DFT results

Sc2GeO4 (R-3m), at 3 GPa
functional: r2SCAN
effective mass of electrons: 0.62 mₑ

trigonal PtSnHfSe₆ (P3m1)
functional: MS1
effective mass of electrons: 0.43 mₑ

Al3PO7 (R3m)
functional: r2SCAN
effective mass of electrons: 0.44 mₑ

hexagonal Mo₂WSe₆ (P6̄m2), +1.5% biaxial strain parallel to (0001)
functional: rev-vdW-DF2
remark: doubtful
effective mass of electrons: 0.63 mₑ

rhombohedral Ca₄N₂HCl (R3̄m)
functional: MGGAC
effective mass of electrons: 0.86 mₑ

R-Nb2O5 (C2/m), +2% biaxial strain in the (010) plane
functional: LAK
effective mass of electrons: 0.77 mₑ
measured: Nb2O5 (α): electron mass 4 m_e (oxygen-deficient, n-type, Seebeck effect)

tetragonal Tl₂SeCl₄Br₂ (I4/mmm), +3% biaxial strain parallel to (001)
functional: TM
effective mass of electrons: 0.54 mₑ

Ruddlesden-Popper ZrBa₂O₄, shear strain of +4.5% between the [001] and [100] directions
functional: PBEsol
remark: doubtful
effective mass of electrons: 0.53 mₑ

tetragonal TiZrGe₂O₈ (I4̄), +1.2% biaxial strain parallel to (001)
functional: TM
remark: doubtful
effective mass of electrons: 7.41 mₑ

triclinic C₃H₅NS₂ (P1̄), at 6 GPa
functional: rVV10
effective mass of electrons: 1.98 mₑ

tetragonal SrLi₂GeSe₄ (I4̄2m), at 2 GPa
functional: AM05
effective mass of electrons: 0.36 mₑ

trigonal SnHf₂S₂Se₄ (P3m1), at 2 GPa
functional: rev-vdW-DF2
remark: doubtful: the gap is so narrow that the bands may be inverted
effective mass of electrons: 0.40 mₑ

rhombohedral Al₆Si₅ (R3̄c), lattice parameters set to Al₆Ge₅ values
functional: r2SCAN
effective mass of electrons: 0.27 mₑ

tetragonal WTiRb₂N₄ (I4̄)
functional: WC
effective mass of electrons: 0.58 mₑ

rhombohedral CdMg₇O₈ (R3̄m), lattice parameters set to Mg₇ZnO₈ values
functional: r2SCAN
effective mass of electrons: 0.76 mₑ

rhombohedral AuCa₂O₂Cl (R3̄m), under biaxial strain of +2% in the (0001) plane, other dimensions fixed
functional: LDA
effective mass of electrons: 0.52 mₑ

C3H6N8 (P-1), at 1.5 GPa
functional: rVV10
effective mass of electrons: 4.21 mₑ

monoclinic C₂H₉N₄O₄As (Cc)
functional: r²SCAN+rVV10
remark: doubtful
effective mass of electrons: 2.74 mₑ

orthorhombic Hg₄PbSeTe₄ (Imm2)
functional: r²SCAN+rVV10
effective mass of electrons: 0.29 mₑ

monoclinic C₆H₈N₂O₂ (P2₁/c)
functional: HISS
effective mass of electrons: 2.57 mₑ

cubic SiSn (F4̄3m), +0.75% biaxial strain parallel to (111)
functional: HSE06
effective mass of electrons: 0.14 mₑ

monoclinic HgRb₂Se₂ (C2/m)
functional: HSE06
effective mass of electrons: 0.35 mₑ

C5N4 (R3c), +4.5% shear strain between [1-100] and [11-20]
functional: HSE06+D3
remark: doubtful
effective mass of electrons: 2.35 mₑ

trigonal AlGeTe₃ (P3̄1m)
functional: r²SCAN+rVV10
remark: doubtful
effective mass of electrons: 0.29 mₑ

tetragonal CaGe₂S₃ (I4/mmm), lattice parameters set to CaSn₂S₃ values
functional: GLLB-SC
effective mass of electrons: 0.24 mₑ

rhombohedral AgK₅As₂ (R3̄m)
functional: r2SCAN
effective mass of electrons: 0.22 mₑ

monoclinic LiCsTeBr₄Cl₂ (C2)
functional: HSE06
effective mass of electrons: 1.51 mₑ

B8 MgTe, -0.5% [11̄00] uniaxial strain
functional: PBEsol
effective mass of electrons: 0.28 mₑ

monoclinic AlInTeS₂ (Cm)
functional: r²SCAN+D3(BJ)
effective mass of electrons: 0.27 mₑ

monoclinic Ga₂F₃ (C2/m)
functional: PBEsol
effective mass of electrons: 0.68 mₑ

tetragonal GaAsS₄ (I4̄)
functional: PBEsol
effective mass of electrons: 0.69 mₑ

BaB2HfO6 (R-3)
functional: WC
effective mass of electrons: 1.11 mₑ